Computed values

TiTaIr2 (P4/mmm), (101) surface by r²SCAN → γ_surf 2.47 J m-2
Be2GeSiAs4 (I-4), (121) surface by r²SCAN → γ_surf 0.99 J m-2
orthorhombic Sb4Se5Te (Pmn2_1), (021)-oriented surface by r2SCAN+rVV10 → γ_surf 0.29 J m-2
trirutile-type manganese antimonate, (101)-oriented surface by r²SCAN → γ_surf 1.36 J m-2
tetragonal Ge8In2N14PbSr (P-4), (101)-oriented surface by r²SCAN (remark: perhaps lowered by a distortion) → γ_surf 1.45 J m-2
Y2Zn6Th2O6S7 (P-4m2), (100) surface by r²SCAN → γ_surf 0.75 J m-2
β-tin tungstate, (201)-oriented surface by GGA-PBEsol → γ_surf 0.23 J m-2
monoclinic As4S3Se3 (Cm), (401)-oriented surface by r2SCAN+rVV10 → γ_surf 0.20 J m-2
tetragonal Au10Hf5In2Zn3 (I4/mmm), (118)-oriented surface by r²SCAN (remark: perhaps lowered by a distortion) → γ_surf 1.35 J m-2
rhombohedral O12WY6 (R-3), (3-1-21)-oriented surface by r2SCAN+rVV10 → γ_surf 1.22 J m-2
tetragonal Ga4LuZr (I-4m2), (001)-oriented surface by r²SCAN → γ_surf 0.95 J m-2
orthorhombic tin telluride (SnTe) (Pnma), (102)-oriented surface by r²SCAN → γ_surf 0.16 J m-2
rhombohedral hafnium dichloride (HfCl2) (R3m), (0001)-oriented surface by r2SCAN+rVV10 → γ_surf 0.15 J m-2
orthorhombic BaIrLa2PdPt (Cmcm), (010)-oriented surface by r2SCAN+rVV10 → γ_surf 0.38 J m-2
Cd2Ta2O7 (Fd-3m), (331) surface by r²SCAN → γ_surf 1.45 J m-2
orthorhombic Ni4Si4Ta3 (Immm), (001)-oriented surface, non-spin-polarized by r²SCAN → γ_surf 2.37 J m-2